Calculated properties

Crystal; Symmetry; Functional; E_f [eV per atom]
ordered PbSe0.75S0.25; #123; r2SCAN+rVV10; -0.7
KAsO3; #19; r²SCAN; -1.6
Ti3NbIn2N2; P3m1; DFT-LDA; -1.2
Ba24MnSn7O40; #82; r²SCAN; -2.6
ScMgMo; #129; DFT-LDA; -0.1
Cs6K7; #194; r2SCAN+rVV10; 0.0
PbS3; #41; r2SCAN+rVV10; -0.3
K16Na16HfO3(TeO3)15; #143; r²SCAN; -1.6